First-principles data

| formula | system | functional | remark | result |
|---|---|---|---|---|
| gas-phase proton-transfer reaction HfH2I2 + H2 → HfH3I + HI | - | PBE0-D3(BJ)//ωB97X-D3(BJ) | the same calculation in ωB97M-V missed its lab check on transition metals' reaction enthalpies | molar reaction enthalpy ΔrH at T = 298 K 191.0 kJ/mol |
| the gas-phase ligand exchange InF3 + TiCl4 → InClF2 + TiCl3F | - | CCSD(T)//ωB97X-D3(BJ) | not checked against measurements | molar reaction enthalpy ΔrH at T = 298 K -77.4 kJ/mol |
| gas-phase reaction RuCp2 + Si(OH)(OSiH3)3 → RuCp(OH) + Si(OSiH3)3(cyclo[CHCHCHCHCH]) | second reactant: a molecular model of a lone silanol; surface modeled: silica | PW6B95-D3(BJ)//ωB97X-D3(BJ) | not checked against measurements | molar reaction enthalpy ΔrH at T = 298 K 353.1 kJ/mol |
| the gas-phase oxidative addition Rh(CH2CHCH2)(CO)2 + SiH2Cl2 → Rh(CH2CHCH2)(SiH2Cl)Cl(CO)2 | - | ωB97M-V//ωB97X-D3(BJ) | this method missed its lab check on transition metals' reaction enthalpies; the path may end in a higher isomer of the product | molar reaction enthalpy ΔrH at T = 298 K 9.7 kJ/mol; ΔGr at 1 bar and 100 °C 77.1 kJ/mol; ΔGr at 1 bar and 200 °C 95.7 kJ/mol; ΔGr at 1 bar and 300 °C 114.2 kJ/mol; ΔGr at 1 bar and 400 °C 132.5 kJ/mol |
| the gas-phase ligand exchange MoHCp(CO)3 + SiH3N(CH3)2 → Mo(N(CH3)2)Cp(CO)3 + SiH4 | - | PW6B95-D3(BJ)//ωB97X-D3(BJ) | not checked against measurements | molar reaction enthalpy ΔrH at T = 298 K 115.6 kJ/mol |
| gas-phase reaction of Ir(Me-amd)(CO)2 with CH3CH2I by oxidative addition to form Ir(Me-amd)(C2H5)I(CO)2 | Me-amd: N,N'-dimethylacetamidinate | PBE0-D3(BJ)//ωB97X-D3(BJ) | the same calculation in ωB97M-V missed its lab check on transition metals' reaction enthalpies; the path may end in a higher isomer of the product | molar reaction enthalpy ΔrH at T = 298 K -100.6 kJ/mol |
| gas-phase proton-transfer reaction Al(C2H5)3 + CH3SH → Al(C2H5)2(CH3S) + C2H6 | - | r2SCAN-D4//ωB97X-D3(BJ) | - | molar reaction enthalpy ΔrH at T = 298 K -127.2 kJ/mol |
| gas-phase reaction of NiCl2 with SiH2Cl2 giving the oxidative-addition product Ni(SiH2Cl)Cl3 | - | PBE0-D3(BJ)//ωB97X-D3(BJ) | the same calculation in ωB97M-V missed its lab check on transition metals' reaction enthalpies; a species has a lower, rearranged form; an atom bridges the metal and another atom in the product; a species is a high-lying quintet, not what would really form | molar reaction enthalpy ΔrH at T = 298 K 291.8 kJ/mol |
| gas-phase ligand-exchange reaction SiH2I2 + SnCl4 → SiHClI2 + SnHCl3 | - | r2SCAN-D4//ωB97X-D3(BJ) | not checked against measurements | molar reaction enthalpy ΔrH at T = 298 K -18.8 kJ/mol |
| gas-phase ligand-exchange reaction MoHCl3 + AlH3 → MoH2Cl2 + AlH2Cl | - | PW6B95-D3(BJ)//ωB97X-D3(BJ) | not checked against measurements | molar reaction enthalpy ΔrH at T = 298 K -18.3 kJ/mol |
| the gas-phase oxygen transfer WCp2 + N2O → WOCp2 + N2 | - | PBE0-D3(BJ)//ωB97X-D3(BJ) | the same calculation in ωB97M-V missed its lab check on transition metals' reaction enthalpies; strong spin-orbit coupling is left out | molar reaction enthalpy ΔrH at T = 298 K -373.2 kJ/mol |
| gas-phase ligand-exchange reaction WH2F4 + SiH4 → WH3F3 + SiH3F | - | r2SCAN-D4//ωB97X-D3(BJ) | not checked against measurements | molar reaction enthalpy ΔrH at T = 298 K -17.4 kJ/mol |
| gas-phase proton-transfer reaction InCl2F + HCl → InCl3 + HF | - | CCSD(T)//ωB97X-D3(BJ) | - | molar reaction enthalpy ΔrH at T = 298 K -56.2 kJ/mol |
| V(N(CH3)2)4 + CH3 → V(CH3NCH2)(N(CH3)2)3 + CH4 in the gas phase | - | ωB97M-V//ωB97X-D3(BJ) | this method missed its lab check on transition metals' reaction enthalpies; a ground state's spin is unsure | molar reaction enthalpy ΔrH at T = 298 K -116.7 kJ/mol; ΔGr at 1 bar and 100 °C -123.8 kJ/mol; ΔGr at 1 bar and 200 °C -124.9 kJ/mol; ΔGr at 1 bar and 300 °C -125.9 kJ/mol; ΔGr at 1 bar and 400 °C -126.7 kJ/mol |
| gas-phase ligand-exchange reaction RuCl4 + SiH2I2 → RuCl3I + SiH2ClI | - | PW6B95-D3(BJ)//ωB97X-D3(BJ) | not checked against measurements; a ground state's spin is unsure | molar reaction enthalpy ΔrH at T = 298 K -54.1 kJ/mol |
| gas-phase reaction of Ir(CH2CHCH2)(CO)3 with H2O giving the oxidative-addition product IrH(CH2CHCH2)(OH)(CO)3 | - | r2SCAN-D4//ωB97X-D3(BJ) | the same calculation in ωB97M-V missed its lab check on transition metals' reaction enthalpies | molar reaction enthalpy ΔrH at T = 298 K 64.4 kJ/mol |
| gas-phase ligand-exchange reaction MoHF5 + BH3 → MoH2F4 + BH2F | - | PBE0-D3(BJ)//ωB97X-D3(BJ) | not checked against measurements; a species has a lower, rearranged form | molar reaction enthalpy ΔrH at T = 298 K -96.6 kJ/mol |
| gas-phase proton-transfer reaction PtF6 + PH3 → Pt(PH2)F5 + HF | - | PBE0-D3(BJ)//ωB97X-D3(BJ) | the same calculation in ωB97M-V missed its lab check on transition metals' reaction enthalpies; a species has a lower, rearranged form; strong spin-orbit coupling is left out; a species is a high-lying triplet, not what would really form | molar reaction enthalpy ΔrH at T = 298 K -229.6 kJ/mol |
| the gas-phase ligand exchange Sn(C2H5)Cl + Zn(C2H5)2 → Sn(C2H5)2 + Zn(C2H5)Cl | - | CCSD(T)//ωB97X-D3(BJ) | not checked against measurements | molar reaction enthalpy ΔrH at T = 298 K -4.3 kJ/mol |
| gas-phase proton-transfer reaction MoCl5 + PH3 → Mo(PH2)Cl4 + HCl | - | PW6B95-D3(BJ)//ωB97X-D3(BJ) | the same calculation in ωB97M-V missed its lab check on transition metals' reaction enthalpies | molar reaction enthalpy ΔrH at T = 298 K 12.2 kJ/mol |
| gas-phase reaction of RhCl3 with SiHCl3 giving the oxidative-addition product RhH(SiCl3)Cl3 | - | CCSD(T)//ωB97X-D3(BJ) | the same calculation in ωB97M-V missed its lab check on transition metals' reaction enthalpies; a ground state's spin is unsure; a species has a lower, rearranged form; the bond is only partly broken in the product | molar reaction enthalpy ΔrH at T = 298 K -69.6 kJ/mol |
| gas-phase oxidative addition of SiH2Cl2 to the iridium complex Ir(hfac)(CO)2, yielding IrH(SiHCl2)(hfac)(CO)2 | hfac: hexafluoroacetylacetonate | PBE0-D3(BJ)//ωB97X-D3(BJ) | the same calculation in ωB97M-V missed its lab check on transition metals' reaction enthalpies | molar reaction enthalpy ΔrH at T = 298 K -54.8 kJ/mol |
| gas-phase ligand-exchange reaction MoOCl3 + Al(C2H5)3 → MoO(C2H5)Cl2 + Al(C2H5)2Cl | - | r2SCAN-D4//ωB97X-D3(BJ) | not checked against measurements | molar reaction enthalpy ΔrH at T = 298 K -94.4 kJ/mol |
| the gas-phase protolysis Cu(iPr-amd) + H2O2 → Cu(OOH) + HiPr-amd | HiPr-amd: N,N'-diisopropylacetamidine, iPr-amd: N,N'-diisopropylacetamidinate | PBE0-D3(BJ)//ωB97X-D3(BJ) | the same calculation in ωB97M-V missed its lab check on transition metals' reaction enthalpies | molar reaction enthalpy ΔrH at T = 298 K 46.3 kJ/mol |
| reaction of Al(CH3)2Cl with Si2Cl6 to form Al(SiCl3)(CH3)2 and SiCl4 in the gas phase | - | PW6B95-D3(BJ)//ωB97X-D3(BJ) | not checked against measurements | molar reaction enthalpy ΔrH at T = 298 K 67.5 kJ/mol |
| gas-phase reaction Si(CH3)3(OCH3) + SiCl(OSiH3)3 → SiCl(CH3)3 + Si(OCH3)(OSiH3)3 | second reactant: a molecular model of a chloride; surface modeled: silica | r2SCAN-D4//ωB97X-D3(BJ) | not checked against measurements | molar reaction enthalpy ΔrH at T = 298 K -24.5 kJ/mol |
| gas-phase proton-transfer reaction WH3Br2 + H2 → WH4Br + HBr | - | PBE0-D3(BJ)//ωB97X-D3(BJ) | the same calculation in ωB97M-V missed its lab check on transition metals' reaction enthalpies; strong spin-orbit coupling is left out | molar reaction enthalpy ΔrH at T = 298 K 146.8 kJ/mol |
| the gas-phase insertion VOCl3 + SiF2 → VO(SiClF2)Cl2 | - | r2SCAN-D4//ωB97X-D3(BJ) | the same calculation in ωB97M-V missed its lab check on transition metals' reaction enthalpies; a species has a lower, rearranged form | molar reaction enthalpy ΔrH at T = 298 K -116.3 kJ/mol |
| gas-phase abstraction MoH2(EtCp)2 + CH3 → MoH2(cyclo[C(CHCH3)CHCHCHCH])(EtCp) + CH4 | - | r2SCAN-D4//ωB97X-D3(BJ) | the same calculation in ωB97M-V missed its lab check on transition metals' reaction enthalpies | molar reaction enthalpy ΔrH at T = 298 K -73.7 kJ/mol |
| gas-phase reaction Hf(CH3O)(MeCp)2(CH3) + B(OH)(OSiH3)2 → Hf(OB(OSiH3)2)(CH3O)(MeCp)2 + CH4 | second reactant: a molecular model of boron's hydroxyl; surface modeled: silica | PW6B95-D3(BJ)//ωB97X-D3(BJ) | not checked against measurements | molar reaction enthalpy ΔrH at T = 298 K -184.1 kJ/mol |
| the gas-phase reaction Hf(CH3O)(MeCp)2(CH3) + SiH(NH2)3 → HfH(CH3O)(MeCp)(CH3) + Si(NH2)3(cyclo[C(CH3)CHCHCHCH]) | second reactant: a molecular model of a hydride on nitride; surface modeled: silicon nitride | PW6B95-D3(BJ)//ωB97X-D3(BJ) | not checked against measurements | molar reaction enthalpy ΔrH at T = 298 K 177.2 kJ/mol |
| insertion reaction Al(CH3)2Cl + GeH2 → Al(GeH2Cl)(CH3)2 in the gas phase | - | ωB97M-V//ωB97X-D3(BJ) | the bond is only partly broken in the product | molar reaction enthalpy ΔrH at T = 298 K -104.0 kJ/mol; ΔGr at 1 bar and 100 °C -44.1 kJ/mol; ΔGr at 1 bar and 200 °C -28.2 kJ/mol; ΔGr at 1 bar and 300 °C -12.6 kJ/mol; ΔGr at 1 bar and 400 °C 2.8 kJ/mol |